Relaxed structures from a DFT study of interstitial C near the interface of Al2O3 on 4H-SiC(0001)

They can include metastable forms and reference structures, such as a clean host or a free molecule. Learned potentials proposed many of the starting structures, and made any amorphous part.

A periodic cell (Al100C151H8O162Si150, charge +1, net moment 1 μB), relaxed in HSE06:
571
Lattice="10.6706 11.0892 0 -11.5242 11.0892 0 0.2194 0.2714 24.2736" pbc="T T T"
C -3.359 11.876 0.127
C 7.739 11.877 0.128
C -0.782 3.073 0.222
C -3.793 3.738 0.216
C -4.621 6.646 0.228
C 0.426 8.197 0.214
C -5.521 9.617 0.188
C 5.576 9.618 0.188
C -1.209 14.162 0.228
C -4.22 14.826 0.218
C -7.252 15.518 0.183
C 3.844 15.518 0.184
C -5.049 17.736 0.232
C -0.001 19.288 0.212
C 0.046 0.08 0.292
C -7.677 7.508 0.28
C 3.42 7.508 0.28
C -2.429 8.899 0.253
C -8.519 10.47 0.275
C 2.576 10.469 0.278
C -0.382 11.168 0.293
C -6.36 12.597 0.323
C 4.736 12.597 0.324
C -2.856 19.992 0.257
C 2.205 2.327 0.375
C 1.282 5.225 0.367
C -1.647 5.968 0.43
C 1.775 13.416 0.381
C 0.853 16.315 0.371
C -2.074 17.058 0.433
Si -2.5 2.511 0.795
Si -6.368 6.183 0.772
Si 4.73 6.182 0.772
Si -4.213 8.391 0.797
Si 6.884 8.392 0.798
Si -5.049 11.344 0.81
Si 6.047 11.344 0.811
Si -2.928 13.6 0.796
Si -5.926 14.35 0.849
Si 5.171 14.35 0.849
Si 0.449 1.83 0.884
Si -3.375 5.439 0.908
Si 1.695 7.004 0.87
Si -7.186 9.201 0.908
Si 3.911 9.201 0.907
Si -10.233 9.89 0.887
Si 0.863 9.889 0.888
Si -2.108 10.67 0.857
Si 8.99 10.671 0.86
Si 0.02 12.919 0.889
Si -3.802 16.528 0.909
Si 1.267 18.095 0.87
Si 2.626 4.045 1.005
Si -1.194 7.689 0.992
Si -8.044 12.151 0.988
Si 3.053 12.151 0.991
Si 2.198 15.135 1.01
Si -1.62 18.779 0.993
Si -0.4 4.73 1.054
Si -0.828 15.82 1.059
C -2.504 2.513 2.727
C -6.368 6.217 2.711
C 4.729 6.218 2.709
C -4.198 8.429 2.718
C 6.9 8.43 2.717
C -5.062 11.377 2.73
C 6.035 11.378 2.729
C -2.931 13.602 2.729
C 0.484 1.795 2.779
C -3.372 5.463 2.793
C 1.744 6.959 2.776
C -1.223 7.698 2.847
C -7.214 9.197 2.782
C 3.883 9.198 2.781
C -10.19 9.917 2.778
C 0.907 9.917 2.78
C -2.083 10.658 2.758
C 9.015 10.659 2.758
C -8.058 12.139 2.831
C 3.038 12.14 2.834
C 0.056 12.884 2.783
C -5.927 14.351 2.754
C 5.169 14.351 2.754
C -3.798 16.552 2.794
C 1.317 18.048 2.778
C -1.65 18.787 2.847
C 2.611 4.017 2.85
C -0.386 4.732 2.885
C 2.184 15.107 2.855
C -0.813 15.822 2.89
Si -1.234 1.294 3.392
Si -2.107 4.226 3.431
Si -5.086 4.988 3.389
Si 3.042 5.751 3.415
Si -2.944 7.195 3.408
Si -5.918 7.94 3.359
Si 5.18 7.94 3.359
Si -8.918 8.683 3.411
Si 2.181 8.684 3.41
Si -0.804 9.433 3.418
Si -3.788 10.153 3.379
Si 7.31 10.154 3.379
Si -6.76 10.903 3.414
Si 4.338 10.903 3.416
Si -9.775 11.638 3.417
Si 1.322 11.639 3.421
Si -1.662 12.383 3.396
Si -4.638 13.109 3.366
Si 6.459 13.109 3.365
Si -7.617 13.87 3.434
Si 3.48 13.87 3.437
Si -2.534 15.315 3.435
Si -5.512 16.078 3.389
Si 2.614 16.842 3.419
Si -3.37 18.285 3.409
Si -1.231 20.522 3.418
Si 0.905 3.502 3.459
Si 0.056 6.47 3.459
Si 0.477 14.592 3.465
Si -0.373 17.559 3.463
C -1.23 1.294 5.293
C 0.91 3.502 5.333
C -2.094 4.238 5.318
C 3.043 5.736 5.307
C 0.056 6.465 5.334
C -2.942 7.204 5.302
C -5.923 7.942 5.274
C 5.174 7.943 5.27
C 2.186 8.682 5.303
C -0.801 9.433 5.307
C -3.79 10.154 5.283
C 7.307 10.156 5.279
C -6.774 10.9 5.301
C 4.324 10.901 5.302
C -9.767 11.637 5.305
C 1.33 11.64 5.309
C -1.657 12.383 5.298
C -4.644 13.113 5.275
C 6.452 13.113 5.274
C -7.623 13.86 5.316
C 3.472 13.861 5.32
C 0.482 14.592 5.34
C -2.52 15.326 5.321
C -5.506 16.079 5.288
C 5.591 16.08 5.29
C 2.616 16.826 5.315
C -0.372 17.554 5.339
C -3.369 18.293 5.301
C 1.757 19.769 5.304
C -1.229 20.522 5.306
Si 0.478 1.776 5.932
Si 2.62 4.006 5.932
Si -0.378 4.735 5.937
Si -3.372 5.48 5.92
Si -6.346 6.225 5.926
Si 4.75 6.225 5.921
Si 1.765 6.959 5.937
Si -1.231 7.704 5.921
Si -4.221 8.434 5.916
Si 6.876 8.436 5.917
Si -7.204 9.173 5.916
Si 3.897 9.174 5.919
Si 0.909 9.914 5.929
Si -2.087 10.658 5.917
Si 9.008 10.659 5.917
Si -5.067 11.39 5.909
Si 6.03 11.388 5.912
Si -8.058 12.133 5.922
Si 3.041 12.132 5.926
Si 0.051 12.866 5.939
Si -2.947 13.605 5.927
Si 8.15 13.603 5.921
Si -5.913 14.354 5.917
Si 5.184 14.352 5.918
Si 2.191 15.096 5.939
Si -0.808 15.825 5.946
Si -3.798 16.57 5.924
Si 1.334 18.048 5.945
Si -1.662 18.794 5.928
Si 0.478 21.001 5.929
C 0.484 1.774 7.814
C 2.622 4.001 7.817
C -0.374 4.733 7.818
C -3.358 5.486 7.809
C 4.752 6.224 7.811
C 1.766 6.95 7.819
C -1.227 7.705 7.802
C -4.223 8.434 7.817
C 6.873 8.437 7.805
C -7.212 9.174 7.813
C 3.891 9.177 7.815
C 0.912 9.908 7.815
C -2.089 10.658 7.808
C 9.007 10.661 7.803
C -5.077 11.387 7.798
C 6.02 11.385 7.8
C -8.058 12.135 7.806
C 3.04 12.135 7.811
C 0.056 12.865 7.824
C -2.951 13.605 7.818
C 8.146 13.605 7.808
C -5.908 14.358 7.806
C 5.188 14.358 7.808
C 2.192 15.092 7.827
C -0.806 15.824 7.83
C -3.786 16.576 7.806
C 4.328 17.314 7.825
C 1.333 18.039 7.83
C -1.659 18.798 7.806
C 0.482 20.994 7.813
Si -0.812 2.997 8.421
Si 1.34 5.225 8.445
Si -1.648 5.982 8.43
Si 3.47 7.451 8.448
Si 0.486 8.179 8.438
Si -2.508 8.931 8.427
Si 8.577 8.935 8.438
Si -5.51 9.668 8.436
Si -8.491 10.419 8.444
Si -0.372 11.134 8.434
Si -3.383 11.878 8.44
Si 7.714 11.878 8.438
Si -6.347 12.633 8.421
Si 4.753 12.629 8.424
Si -9.331 13.367 8.444
Si 1.768 13.366 8.449
Si -1.241 14.092 8.438
Si 6.891 14.861 8.446
Si -7.192 15.587 8.435
Si 3.903 15.583 8.439
Si -2.083 17.079 8.445
Si 0.047 19.269 8.45
Si -0.802 22.223 8.431
Si -4.631 6.704 8.455
Si 5.598 9.662 8.456
Si 2.615 10.416 8.45
Si -4.207 14.868 8.455
Si 0.903 16.314 8.46
Si -5.061 17.8 8.452
Si 3.036 18.54 8.451
C -0.828 2.981 10.295
C 1.343 5.21 10.345
C -1.623 5.993 10.301
C 3.46 7.445 10.344
C 0.497 8.167 10.326
C -2.504 8.929 10.327
C 8.571 8.946 10.317
C -5.528 9.659 10.347
C -8.494 10.436 10.348
C -0.373 11.118 10.321
C -3.409 11.864 10.341
C 7.687 11.875 10.338
C -6.348 12.646 10.295
C 4.753 12.646 10.299
C -1.256 14.076 10.319
C -7.191 15.58 10.329
C 3.908 15.579 10.336
C -2.064 17.098 10.317
C -5.054 17.796 10.336
C 3.028 18.533 10.349
C 0.056 19.258 10.344
C -0.799 22.211 10.314
C -4.613 6.693 10.384
C 5.583 9.655 10.361
C 2.612 10.432 10.36
C -9.328 13.375 10.359
C 1.773 13.373 10.363
C -4.195 14.89 10.372
C 6.903 14.886 10.361
C 0.902 16.296 10.367
Si 0.469 1.765 10.895
Si 2.632 4.01 10.942
Si -0.381 4.71 10.909
Si 4.769 6.223 10.938
Si -1.204 7.701 10.943
Si -4.214 8.443 10.876
Si -7.247 9.171 10.944
Si 3.876 9.165 10.949
Si 0.911 9.885 10.941
Si -2.096 10.66 10.912
Si 8.996 10.665 10.909
Si 0.047 12.856 10.902
Si -2.971 13.592 10.902
Si 8.133 13.591 10.894
Si -5.896 14.363 10.914
Si 5.206 14.357 10.915
Si 2.2 15.097 10.948
Si -0.838 15.818 10.94
Si 4.324 17.306 10.944
Si 0.473 20.979 10.947
Si -3.268 5.509 11.025
Si 1.763 6.921 10.957
Si 6.874 8.425 10.993
Si -5.133 11.388 10.975
Si 5.973 11.38 10.98
Si -8.037 12.166 10.96
Si 3.067 12.165 10.965
Si -3.734 16.64 11.035
Si 1.318 18.012 10.966
Si -1.669 18.822 10.962
H 0.463 1.735 12.375
H 4.74 6.199 12.427
H 0.063 12.8 12.377
H 4.304 17.294 12.437
O -0.456 4.614 12.486
O 9.074 10.773 12.543
O -0.943 15.751 12.523
O 2.78 4.035 12.623
O 1.84 6.882 12.62
O -1.239 7.834 12.597
O 6.907 8.295 12.591
O 3.735 9.249 12.606
O -7.398 9.267 12.592
O 0.879 9.687 12.586
O -2.056 10.682 12.554
O -5.376 11.376 12.598
O 5.735 11.411 12.606
O -7.888 12.264 12.639
O 3.221 12.27 12.644
O -3.093 13.511 12.564
O 8.016 13.556 12.564
O -5.901 14.296 12.584
O 5.215 14.308 12.591
O 2.37 15.123 12.629
O 1.4 17.97 12.628
O -1.782 19.015 12.614
O 0.446 20.792 12.591
O -2.978 5.58 12.666
O -3.52 16.816 12.661
C -4.197 8.229 12.822
Al -6.895 10.835 13.468
Al 4.235 10.826 13.47
Al 3.627 14.028 13.546
Al -1.752 4.198 13.611
O -4.977 8.555 13.63
Al -7.489 14.038 13.553
Al -3.408 18.537 13.55
Al 2.057 8.503 13.661
Al -0.876 9.428 13.665
Al -1.973 12.135 13.744
Al 9.135 12.205 13.745
Al -2.145 15.2 13.672
Al 1.562 19.596 13.667
Al -1.382 20.574 13.682
Al -2.397 6.999 13.849
Al -4.618 13.495 13.774
Al 6.495 13.495 13.776
Al 2.516 5.435 13.932
Al 2.111 16.522 13.934
O -1.199 13.701 14.135
O -0.817 2.717 14.196
O -0.646 11.108 14.403
O 10.462 11.176 14.409
O -3.329 3.823 14.626
O -8.39 10.155 14.599
O 2.742 10.154 14.597
O -3.579 12.117 14.599
O 7.529 12.157 14.605
O -6.357 13.123 14.645
O -3.766 14.883 14.586
O -2.836 20.026 14.614
O 3.898 4.416 14.729
O -1.29 5.677 14.731
O 2.869 7.097 14.72
O -2.207 8.69 14.655
O 4.747 13.115 14.651
O 3.513 15.509 14.731
O 2.431 18.184 14.724
O 0.537 8.846 14.782
O 0.034 19.912 14.772
Al 1.068 11.006 14.891
Al -10.028 11.062 14.886
O 1.572 12.725 14.909
O -9.519 12.777 14.886
O 1.201 4.583 14.964
O 0.843 15.626 14.965
Al 0.697 2.823 15.073
Al 0.273 13.871 15.067
O -1.743 16.316 15.057
O 5.13 10.537 15.16
O -6.016 10.601 15.192
O -3.876 17.927 15.235
O -3.543 6.763 15.304
Al -3.556 16.248 15.724
Al -3.437 5.098 15.841
Al -4.427 11.227 15.806
Al 6.696 11.203 15.778
Al 0.057 5.581 15.931
Al -0.279 16.575 15.987
Al 3.814 9.639 16.084
Al -7.309 9.65 16.092
Al -2.973 8.351 16.232
Al -6.777 12.452 16.221
Al 4.319 12.453 16.224
Al -3.372 19.49 16.219
Al -7.095 15.484 16.411
Al 3.962 15.471 16.428
Al 2.827 7.181 16.477
Al 2.398 18.269 16.483
O -0.14 2.399 16.649
O 0.953 6.928 16.603
Al 0.363 8.646 16.615
O -10.532 10.688 16.631
O 0.55 10.671 16.643
O -0.585 13.488 16.642
O 0.533 17.996 16.607
Al -0.065 19.725 16.596
O -6.585 8.03 16.833
O 4.525 8.031 16.82
O -8.809 8.897 16.85
O -5.305 15.48 16.756
O 5.781 15.459 16.795
O 2.306 8.901 16.859
O -3.735 10.001 16.857
O 7.366 10.029 16.891
O -5.126 12.493 16.913
O 5.971 12.473 16.901
O 3.452 11.142 17.041
O -2.125 5.11 17.144
O -7.667 11.152 17.052
O -7.477 13.859 17.116
O 3.626 13.854 17.135
O -1.415 8.413 17.187
O -1.821 19.565 17.157
O 3.239 5.551 17.251
O -2.636 16.172 17.318
O 2.81 16.631 17.268
Al 0.219 0.953 17.576
O 0.324 4.745 17.598
Al -0.216 12.046 17.582
O -0.08 15.8 17.643
Al -1.043 3.579 17.746
O -3.814 7.431 17.725
Al -4.688 14.062 17.707
O -4.237 18.551 17.709
Al 6.394 13.987 17.762
Al -1.493 14.669 17.761
Al -9.205 10.447 17.883
Al 1.904 10.448 17.872
O -3.006 13.743 18.108
O 8.095 13.782 18.106
Al -5.475 7.795 18.212
Al 5.626 7.799 18.201
Al -2.391 6.498 18.297
Al 1.863 5.174 18.39
O -9.705 12.189 18.407
O 1.399 12.187 18.391
Al 1.447 16.255 18.43
Al -2.893 17.579 18.364
O -1.48 11.231 18.533
O 9.629 11.252 18.54
O 0.574 9.073 18.63
Al -8.252 13.192 18.552
Al 2.843 13.187 18.573
O 0.15 20.169 18.638
Al -3.954 10.316 18.673
Al 7.135 10.33 18.681
O -5.544 9.5 18.876
O 5.549 9.501 18.887
Al -1.2 9.06 19.005
Al -1.629 20.156 18.988
O -0.467 2.636 19.237
O 2.364 3.556 19.171
O -0.89 13.698 19.232
O 1.948 14.637 19.201
O -1.255 7.228 19.424
O -8.394 9.989 19.355
O 2.693 9.997 19.358
Al -2.391 12.558 19.406
Al 8.717 12.577 19.408
O -5.375 14.564 19.369
O 5.713 14.561 19.382
O -1.71 18.332 19.424
O -5.729 6.467 19.517
O 5.358 6.475 19.515
O -4.151 11.897 19.545
O 6.948 11.929 19.526
O -6.931 12.285 19.485
O 4.169 12.283 19.491
O -2.913 9.287 19.61
O 8.19 9.312 19.616
O -2.925 5.479 19.672
O 1.692 6.432 19.673
Al -6.785 10.477 19.674
Al 4.305 10.47 19.682
O 1.264 17.523 19.689
Al 1.776 8.418 19.843
O -3.399 16.611 19.766
Al 1.355 19.511 19.848
Al -4.59 5.138 19.933
Al -5.056 16.22 19.952
Al 1.019 2.834 20.108
Al 0.581 13.922 20.12
Al -5.629 13.157 20.465
Al 5.452 13.163 20.493
O -7.719 8.12 20.617
O 3.37 8.127 20.619
Al -1.662 6.272 20.906
Al -2.1 17.384 20.929
O -0.902 9.7 20.953
O -1.321 20.796 20.965
Al -6.667 6.886 21.065
Al 4.425 6.894 21.063
O -10.014 12.461 21.059
O 1.079 12.456 21.058
O 0.69 4.173 21.194
O -1.915 12.25 21.206
O 9.181 12.259 21.208
O 0.251 15.267 21.197
Al 1.509 5.806 21.421
Al -2.589 9.177 21.412
Al 8.512 9.193 21.417
O -6.587 10.321 21.439
O 4.503 10.325 21.445
Al 1.073 16.903 21.434
O 1.358 9.085 21.528
Al -0.384 11.35 21.503
Al 10.717 11.361 21.504
O 0.942 20.172 21.53
O 3.422 5.472 21.606
O -7.113 13.649 21.616
O 3.975 13.646 21.625
O 2.994 16.56 21.611
O -0.074 6.832 21.734
O -2.818 7.381 21.685
O -0.507 17.933 21.738
O -3.248 18.494 21.715
O -4.616 5.156 21.762
O -4.328 13.43 21.79
O 6.763 13.429 21.799
O -5.08 16.241 21.787
O -5.366 7.872 21.861
O 5.724 7.877 21.861
O -1.847 4.686 22
Al -8.07 9.328 22.047
Al 3.018 9.328 22.05
O -3.832 10.353 21.973
O 7.258 10.364 21.968
O -2.281 15.785 22.017
Al -8.547 12.532 22.139
Al 2.539 12.529 22.147
Al -3.276 12.03 22.383
Al 7.823 12.033 22.387
Al -3.435 3.957 22.523
Al -0.011 8.509 22.538
Al -5.351 9.591 22.496
Al 5.744 9.595 22.496
Al -3.871 15.048 22.524
Al -0.439 19.618 22.535
Al -4.204 6.784 22.572
Al -7.591 15.157 22.628
Al 3.493 15.155 22.634
Al -4.641 17.877 22.577
Al -0.252 4.213 22.735
Al -0.688 15.305 22.742
O -8.338 10.961 23.048
O -7.561 8.059 23.144
O 3.529 8.059 23.144
O -1.747 9.12 23.127
O 2.75 10.96 23.052
O -2.171 20.233 23.132
O 2.607 2.815 23.196
O 1.23 5.259 23.228
O -11.143 11.428 23.153
O -0.053 11.425 23.153
O 2.169 13.904 23.2
O 0.798 16.35 23.231
H -6.165 12.863 23.504
H 4.929 12.863 23.505
H -1.377 6.286 23.615
H -1.802 17.376 23.619
